Computed values

formula	space group	method	result
Hg₇Si₁₆O₃₂Cl₁₄	P-1, #2	HSE06	calculated lowest direct bandgap 4.36 eV
Pb₂Cl₃F	P2/c, #13	HSE06	calculated lowest direct bandgap 4.50 eV; density ρ 5.31 g cm⁻³; energy above the lowest-energy combination of other phases 52 meV/atom
Ge₃N₄	Cmmm, #65	HSE06	calculated lowest direct bandgap 1.38 eV
K₂AgTaS₄	Fddd, #70	HSEsol	calculated lowest direct bandgap 3.40 eV; calculated band gap with SOC 3.38 eV; density ρ 3.75 g cm⁻³; energy above the lowest-energy combination of other phases -2 meV/atom
TiP2Se3S3	P1	HSE06	calculated lowest direct bandgap 2.09 eV
Li₂ZrGe₂O₇	P-1, #2	r²SCAN	calculated lowest direct bandgap 4.78 eV
SrThF₆	I4₁/a, #88	r2SCAN+rVV10	calculated lowest direct bandgap 6.25 eV
Ni₂CrTiO₆	R3, #146	r²SCAN	calculated lowest direct bandgap 0.49 eV
Ba₂HfSiO₆	Fm-3m, #225	PBE0	calculated lowest direct bandgap 6.51 eV; density ρ 7.76 g cm⁻³; energy above the lowest-energy combination of other phases 185 meV/atom
PbSn₂S₂I₂	C2/m, #12	HSEsol	calculated lowest direct bandgap 1.67 eV; density ρ 5.32 g cm⁻³
KScW2O8	C2/m	HSE06	calculated lowest direct bandgap 4.76 eV
Mn₂Sb₃O₁₀	C2/m, #12	HSE06	calculated lowest direct bandgap 0.80 eV
SrCu₂(BO₃)₂	I-42m, #121	r²SCAN	calculated lowest direct bandgap 1.61 eV
LaSCl	Pnma, #62	HSE06	calculated lowest direct bandgap 4.00 eV
Li2PbGeO4	I-42m	HSE06	calculated lowest direct bandgap 4.35 eV
ZrSnS4	P-3m1	r2SCAN+rVV10	calculated lowest direct bandgap 1.93 eV